Computed values

Within r²SCAN + SOC, Ti2FeNiPd2Al2 (space group P-4m2) is found to have an orbital moments (spins along c, Fe) of 0.025 μB and an orbital moments (spins along a, Fe) of 0.027 μB.

Sc2MoFe3 (space group P63/mmc) was studied in r²SCAN + SOC, where its orbital moments (spins along c, Fe) equals 0.044 μB and its orbital moments (spins along a, Fe) equals 0.047 μB.

VPd6Bi (space group P4/mmm) was studied in r²SCAN + SOC, where its orbital moments (spins along c, V) equals 0.042 μB and its orbital moments (spins along c, Bi) equals 0.002 μB.

Within r²SCAN + SOC, MgFe2Pt9 (space group P4/mmm) is found to have an orbital moments (spins along c, Fe) of 0.059 μB and an orbital moments (spins along a, Fe) of 0.048 μB.

Ti3Fe (space group Cmcm) was studied in r²SCAN + SOC, where its orbital moments (spins along b, Fe) equals 0.025 μB and its orbital moments (spins along c, Fe) equals 0.026 μB.

Within r²SCAN + SOC, FeIn(AsO4)2 (space group I-4m2) is found to have an orbital moments (spins along [110], Fe) of 0.017 μB and an orbital moments (spins along c, Fe) of 0.016 μB.

Within r²SCAN + SOC, Co4RhPt3 (space group C2/m) is found to have an orbital moments (spins along [0.56 0 1], Rh) of 0.036 μB and an orbital moments (spins along [−0.06 0 1], Rh) of 0.052 μB.

Sc4ZrCo (space group C2/m) was studied in r²SCAN + SOC, where its orbital moments (spins along [−0.12 0 1], Zr) equals -0.018 μB and its orbital moments (spins along [−0.12 0 1], Co) equals 0.044 μB.

Within r²SCAN + SOC, Fe2Co2Ni3 (space group C2/m) is found to have an orbital moments (spins along [0.17 0 1], Fe) of 0.052 μB, an orbital moments (spins along [0.17 0 1], Co) of 0.073 μB and an orbital moments (spins along b, Fe) of 0.053 μB.

Within r²SCAN + SOC, Ti3Fe2Co (space group P4/mmm) is found to have an orbital moments (spins along c, Fe) of 0.021 μB and an orbital moments (spins along a, Fe) of 0.022 μB.

Within r²SCAN + SOC, InVMo2O8 (space group P-3m1) is found to have an orbital moments (spins along [−0.07 −0.14 1], V) of -0.038 μB.

NiPt3Ag2 (space group P-3m1) was studied in r²SCAN + SOC, where its orbital moments (spins along c, Ni) equals 0.044 μB and its orbital moments (spins along a, Ni) equals 0.005 μB.

MnCoZn (space group I4mm) was studied in r²SCAN + SOC, where its orbital moments (spins along c, Mn) equals 0.013 μB, its orbital moments (spins along c, Zn) equals -0.002 μB, its orbital moments (spins along a, Mn) equals 0.013 μB and its orbital moments (spins along a, Zn) equals -0.002 μB.

Within r²SCAN + SOC, MnCo4Al5 (space group P4/mmm) is found to have an orbital moments (spins along c, Mn) of 0.025 μB and an orbital moments (spins along a, Mn) of 0.015 μB.

Hf2FeNi9 (space group P4/mmm) was studied in r²SCAN + SOC, where its orbital moments (spins along c, Fe) equals 0.056 μB and its orbital moments (spins along a, Fe) equals 0.056 μB.

Within r²SCAN + SOC, MnPd5Cu4 (space group P4/mmm) is found to have an orbital moments (spins along c, Mn) of 0.015 μB and an orbital moments (spins along a, Mn) of 0.013 μB.

Within r²SCAN + SOC, CuMnNbS4 (space group Imma) is found to have an orbital moments (spins along c, Mn) of 0.001 μB and an orbital moments (spins along a, Mn) of 0.003 μB.

RbCrS2 (space group R-3m) was studied in r²SCAN + SOC, where its orbital moments (spins along c, Cr) equals -0.018 μB and its orbital moments (spins along a, Cr) equals -0.017 μB.

LiGdPdSn (space group F-43m) was studied in r²SCAN + SOC, where its orbital moments (spins along [1 −1 1], Gd) equals 0.001 μB and its orbital moments (spins along [110], Gd) equals -0.003 μB.

KCrV2O7 (space group P2/c) was studied in r²SCAN + SOC, where its orbital moments (spins along c, Cr) equals -0.024 μB, its orbital moments (spins along c, V) equals -0.001 μB, its orbital moments (spins along [1 0 0.24], Cr) equals -0.024 μB and its orbital moments (spins along [1 0 0.24], V) equals -0.002 μB.

Within r²SCAN + SOC, NbCo (space group Cmcm) is found to have an orbital moments (spins along a, Co) of 0.040 μB and an orbital moments (spins along c, Nb) of 0.012 μB.

Nb2VPd9 (space group P4/mmm) was studied in r²SCAN + SOC, where its orbital moments (spins along c, V) equals -0.008 μB and its orbital moments (spins along a, V) equals -0.008 μB.

Within r²SCAN + SOC, Co3RuAl4 (space group P4/mmm) is found to have an orbital moments (spins along a, Ru) of 0.008 μB and an orbital moments (spins along b, Ru) of 0.010 μB.

Within r²SCAN + SOC, Mn2Ga2S5 (space group P-3m1) is found to have an orbital moments (spins along [0.27 0.55 1], Mn) of 0.006 μB and an orbital moments (spins along a, Mn) of 0.005 μB.

CoPd5Cu4 (space group P4/mmm) was studied in r²SCAN + SOC, where its orbital moments (spins along c, Co) equals 0.118 μB.

Within r²SCAN + SOC, MnNi2Ge3 (space group Cmmm) is found to have an orbital moments (spins along c, Mn) of 0.004 μB and an orbital moments (spins along a, Mn) of 0.018 μB.

FePd4Cu5 (space group P4/mmm) was studied in r²SCAN + SOC, where its orbital moments (spins along c, Fe) equals 0.067 μB and its orbital moments (spins along a, Fe) equals 0.054 μB.

Na4CrIr3S8 (space group R-3m) was studied in r²SCAN + SOC, where its orbital moments (spins along [−0.42 −0.85 1], Cr) equals -0.022 μB, its orbital moments (spins along [−0.42 −0.85 1], Ir) equals 0.016 μB and its orbital moments (spins along a, Cr) equals -0.014 μB.

Within r²SCAN + SOC, TiFeAl5 (space group P4/mmm) is found to have an orbital moments (spins along c, Fe) of 0.035 μB and an orbital moments (spins along a, Fe) of 0.043 μB.

Within r²SCAN + SOC, FePd2Pt (space group P2_1/m) is found to have an orbital moments (spins along [1 0 0.35], Fe) of 0.072 μB, an orbital moments (spins along [1 0 0.35], Pt) of 0.118 μB, an orbital moments (spins along b, Fe) of 0.067 μB and an orbital moments (spins along b, Pt) of 0.122 μB.

Mg2MnSnO6 (space group R3) was studied in r²SCAN + SOC, where its orbital moments (spins along c, Mn) equals -0.016 μB and its orbital moments (spins along a, Mn) equals -0.016 μB.

Within r²SCAN + SOC, YMg2Co (space group Cmcm) is found to have an orbital moments (spins along c, Y) of -0.006 μB.